First-principles data

[DFT-r2SCAN] Ca2RhCuIn (Imm2): abs(CQ) for In = 300 MHz, highest NQR transition frequency for In = 49.4 MHz
[DFT-r2SCAN] V8CrAl2 (C2/m): abs(CQ) for Al = 6.32 MHz, highest NQR transition frequency for Al = 1.89 MHz
[DFT-r2SCAN] V3AsTe3 (P63/m): abs(CQ) for As = 17.2 MHz, highest NQR transition frequency for As = 8.61 MHz, principal component of the electric field gradient at the tellurium site = -9.50 ×10²¹ V/m², ηQ(Te) = 0.70
[DFT-r2SCAN] Sr5Pd2Ga (I4/mcm): abs(CQ) for Ga = 0.351 MHz, highest NQR transition frequency for Ga = 0.175 MHz
[r2SCAN+U] Na2LaCeTi4O12 (C2): abs(CQ) for La = 40.3 MHz, highest NQR transition frequency for La = 8.63 MHz
[r2SCAN+U] Sr4Ti3VO12 (I4/mmm): abs(CQ) for V = 12.0 MHz, highest NQR transition frequency for V = 2.55 MHz
[r2SCAN+rVV10] K2GeP2 (Ibam): abs(CQ) for Ge = 6.20 MHz, highest NQR transition frequency for Ge = 0.993 MHz, principal component of the electric field gradient at the phosphorus site = -8.71 ×10²¹ V/m², ηQ(P) = 0.87
[r2SCAN+rVV10] NiVTe2 (Pmna): abs(CQ) for V = 2.97 MHz, highest NQR transition frequency for V = 0.629 MHz
[DFT-r2SCAN] Ni6AlAs (P4/mmm): abs(CQ) for As = 14.3 MHz, highest NQR transition frequency for As = 7.16 MHz
[r2SCAN+U] pyrophanite (manganese titanate) (R-3): abs(CQ) for Ti = 15.4 MHz, highest NQR transition frequency for Ti = 3.31 MHz, principal component of the electric field gradient at the oxygen site = -2.10 ×10²¹ V/m², ηQ(O) = 0.72, abs(CQ) for O = 1.30 MHz, highest NQR transition frequency for O = 0.361 MHz
[r2SCAN+rVV10] hexagonal barium zirconium selenide: abs(CQ) for Zr = 23.3 MHz, highest NQR transition frequency for Zr = 6.99 MHz, principal component of the electric field gradient at the selenium site = -2.67 ×10²¹ V/m², ηQ(Se) = 0.32
[DFT-r2SCAN] Sr2Ag4Sn3Bi (P-4m2): abs(CQ) for Bi = 369 MHz, highest NQR transition frequency for Bi = 61.6 MHz